At the r2SCAN+U level, TlHgPuBr6 (space group P-31c, no. 163) shows a magnetic moment of 0.56 μB/atom. According to r2SCAN meta-GGA, tetragonal NbIr$_{2}$Pt (space group No. 123) has a reflectance (450 nm) of 65 %, a reflectance (550 nm) of 63 %, a reflectance (633 nm) of 62 % and a reflectance (650 nm) of 62 %. According to r2SCAN + SOC, cubic MgCo$_{4}$In (space group No. 216) has an orbital moments (spins along a, Co) of 0.084 μB. At the r2SCAN meta-GGA level, tetragonal Ti$_{2}$FeNiPt$_{2}$Al$_{2}$ (space group No. 115) shows an elastic constant (C11) of 296 GPa, an elastic constant (C12) of 99.6 GPa, an elastic constant (C13) of 165 GPa, an elastic constant (C33) of 231 GPa, an elastic constant (C44) of 95.8 GPa and an elastic constant (C66) of 33.2 GPa.